transition-state theory on HSE06-D3(BJ)//r2SCAN+rVV10 gives the reaction MoCl5 → MoCl4* + Cl* at a full inhibitor layer of ethanol (bound by EtOH + OH* → C2H5O* + H2O; 5.9 per nm²) on OH-terminated amorphous HfO2 (6.7 OH nm⁻²) (1.19 nm² periodic slab, gas held at 10 Pa) (remark: not checked against measurements; a product has no bond to the surface, and might desorb; a surface atom is drawn up, over an unknown barrier; from a constrained structure, not a true saddle; its electronic state is in doubt; one patch of a glass that a learned potential made; the product can fall back, so it assumes a further step that takes 1 s; with estimated vibrations) a lg(r_net / s⁻¹) per site, competing pathways excluded, T = 250 °C of -5.2, a lg(r_net / s⁻¹) per site, competing pathways excluded, T = 400 °C of -4.5 and a lg(r_net / s⁻¹) per site, competing pathways excluded, T = 550 °C of -4.8.
LAK on r2SCAN geometries gives a Ga atom (neighbours O at 1.83, 1.87 and 1.88 Å; H at 1.62 Å; nearest metal Ga at 2.97 Å; 1.62 Å from the defect) at an O vacancy holding one H (charge -1; as H on metal; the missing O was bonded to 1 In, 1 Ga and 2 Zn; nearest metals Ga at 1.9 Å, Zn at 2.0 Å, In at 2.2 Å, Zn at 2.7 Å and Ga at 3.5 Å) in InGaZnO4 (amorphous, low density, 5.53 g/cm³) (remark: such values missed their lab check; a learned potential made the glass; it may ionize in a larger cell; metals trap two of the electrons, and in HSE06 such forms are almost never as stable as charge +1) a ⁷¹Ga NMR quadrupolar coupling parameter C_Q of 26.0 MHz and an EFG tensor asymmetry of 0.68.
RPBE//rev-vdW-DF2 gives NH3* + F* → NH2* + HF* on Ir(211) (remark: a lower minimum lies just before the saddle) a reaction barrier referenced to the separately adsorbed reactants of 0.72 eV.
r2SCAN+rVV10 predicts that an isolated slab of 6 cation layers cut parallel to the (001) plane of β-Ga2O3 (space group C2/m) (indexing cell 12.2 × 3.0 × 5.8 Å, surface cell 2×1, H2O coverage per face: 2 per 37 Å²) (remark: not checked against measurements) has an average bond length d_avg in cation layer 1 from the surface (mean of both sides of the slab) of 1.923 Å, an average bond length d_avg in cation layer 2 from the surface (mean of both sides of the slab) of 1.931 Å and an average bond length d_avg in cation layer 3 from the surface (mean of both sides of the slab) of 1.930 Å.
PBEsol on HSE06 geometries predicts that a Zn dopant on a Si site in 4H-carborundum (4H polytype, charge +1, spin 3/2, on the hexagonal site of Si, about C3v symmetry, nucleus: Si with 4 C at 1.87 to 1.88 Å, 1.87 Å from the atom with the most spin, mean of 3 alike) has a Voronoi spin population of the atom of 0.011 electrons.
B2GP-PLYP-D3(BJ)//ωB97X-D3(BJ) gives the gas-phase ion-pair formation e⁻ + GeH3(vinyl) → GeH2(vinyl)⁺ + H⁻ + e⁻ (remark: not checked against measurements) a thermochemical threshold E_th(0 K) of 10.00 eV.
ωB97M-V//ωB97X-D3(BJ) predicts that gaseous ZnMe(OiPr) (name: isopropoxo(methyl)zinc) has a positive-ion energy change on relaxing from the neutral's geometry of -0.37 eV.
ωB97M-V//ωB97X-D3(BJ) gives F atom loss from gaseous ZrF3 to form ZrF2 (remark: not checked against measurements; a ground state's spin is unsure) a ΔE_diss(0 K) of 6.94 eV.